Calculated properties

gaseous Co(CO)(NO)(CNMe), name: carbonyl(methyl isocyanide)(nitrosyl)cobalt by G0W0@ωB97X-D3(BJ)//ωB97X-D3(BJ) (remark: not checked against measurements; spin-contaminated) -> electron binding energy of occupied level 7, numbered downward from the highest with degenerate levels taken together 8.8 eV, electron binding energy of occupied level 8, numbered downward from the highest with degenerate levels taken together 9.4 eV, electron binding energy of occupied level 9, numbered downward from the highest with degenerate levels taken together 13.4 eV, electron binding energy of occupied level 10, numbered downward from the highest with degenerate levels taken together 13.6 eV, electron binding energy of occupied level 11, numbered downward from the highest with degenerate levels taken together 13.7 eV, electron binding energy of occupied level 12, numbered downward from the highest with degenerate levels taken together 14.0 eV
the reaction AlH3(N(CH3)3)* → AlH2(N(CH3)3)* + H* on Ir(111) precovered with 3.1 acac per nm², 1.61 nm² cell, acac: acetylacetonate by optB88-vdW//rev-vdW-DF2 (remark: the same calculation in rev-vdW-DF2 missed its lab check on clean surfaces' barriers; a bond is so stretched that an adsorbate may be little more than its pieces; the layer rearranges into a higher form than its reference, and a lower one may exist; an adsorbed state may be short-lived; it may split as it lands; the layer has a lower arrangement that the search missed; the search may have missed a lower arrangement of the layer) -> transition-state energy relative to the adsorbed reactant 0.29 eV
rutile titanium dioxide in #136, Rh_{Ti} defect, charge +2, spin 3/2, about C2 symmetry, nucleus: O with 3 Ti at 1.95 to 1.98 Å, 3.53 Å from the atom with the most spin, mean of 4 alike by r2SCAN on HSE06 geometries (remark: the ground state is unsure) -> ¹⁷O CQ 1.47 MHz, Voronoi spin population of the atom 0.020 electrons
Cl on O's site in amorphous In-Ga oxide (In:Ga = 2:1), at an O site originally bonded to Ga at 1.86 Å, Ga at 1.94 Å, In at 2.26 Å by HISS (remark: a learned potential made the glass; not checked against measurements; one site in one model; includes a lasting rearrangement of the glass) -> reaction energy Er for occupying the vacant O site from ½Cl2 (charge state going from +2 to +1, electron chemical potential at the CBM, negative if downhill) -1.30 eV
amorphous Hf2Si2O5N2, reaction Si-O + NH3 → Si-NH2 + H-O of one molecule with one Si-O bond, at one 1.6 Å bond picked as typical, with the attacked Si bonded to 2 O and 2 N, and the leaving O to 1 Si and 2 Hf at angles of 94° and 154° to the bond by PBE0-D3(BJ) on r2SCAN+rVV10 geometries (remark: the same calculation in r2SCAN+rVV10 missed its lab check on reaction energies; a learned potential made the glass; other bonds change too; the search is unsure in glasses with a metal) -> ΔE_rxn (vs. free molecule + empty glass, negative = favourable) 0.73 eV
near-interface Si vacancy bearing 2 H atoms in the HfO2/Si(001) stack, 3.1 Å beneath the top (001) surface of Si in contact with HfO2, interface 1 by HSE06 (remark: one site in one model; not checked against measurements) -> energy released on binding 2 free H atoms at constant charge -1 5.93 eV, energy released on binding 2 free H atoms at constant charge -2 5.37 eV, energy gained on binding 2 isolated hydrogen atoms, Fermi level at the CBM of Si 5.74 eV
P63mc phase of ZnO incorporating 2.6×10²¹ P atoms per cm³ in place of 6.25% of its Zn atoms, dopants neutral and periodically arranged, cell fixed at undoped r2SCAN, Wyckoff site symmetry m, no SOC by TASK on r2SCAN geometries (remark: not checked against measurements) -> EF relative to the CB edge (undoped host, rigid bands, equal number of added electrons) 1.711 eV, density of states at EF with the host bands unperturbed and EF shifted to give the same electron concentration 3.2e+21 per eV per cm³
OH-terminated a-InGaZnO4, reconstructed, with 6.9 Br/nm² substituted for OH, recoil ejection of ZnBr from the surface, kick along the outward normal to the group ZnBr as a whole with ligands that it shared with its neighbours, which has 2 Zn-O, 1 Zn-Br, 1 Br-In and 1 Br-Zn bonds to the surface and whose Zn lies 1.66 Å below the highest atom, 1.16 nm² cell at 0 K, one trajectory after a recoil of 4.775 eV, the departing fragment being the kicked atoms with any ligands that hung on them, less any that have broken away by r2SCAN molecular dynamics (remark: may be off, as the trajectory didn't conserve energy well; a learned potential made the glass) -> sphere-integrated spin magnetization of the escaping fragment at 584.03 fs 0.00 μB, sphere-integrated spin magnetization of the escaping fragment at 638.02 fs 0.00 μB